Simulation summary

## GaN, point defect Os_Ga, charge 0, spin 1/2, about Cs symmetry, nucleus: Ga with 4 N at 1.94 to 1.97 Å, 3.32 Å from the atom with the most spin, mean of 2 alike
PBEsol on HSE06 geometries results
C_Q(⁶⁹Ga): 5.37 MHz
∫(ρ↑ − ρ↓) dV over the atom's Voronoi cell: 0.005 electrons

## β-Ga₂O₃, Ge_Ga-C_O, charge 0, spin 1/2, on the Ga site with 4 O at a mean 1.84 Å and the O site with 3 Ga at a mean 1.87 Å, about C1 symmetry, nucleus: Ga with 1 C at 1.93 Å and 5 O at 1.97 to 2.20 Å, 1.93 Å from the atom with the most spin
PBEsol on HSE06 geometries results
C_Q(⁶⁹Ga): -50.0 MHz
∫(ρ↑ − ρ↓) dV over the atom's Voronoi cell: 0.004 electrons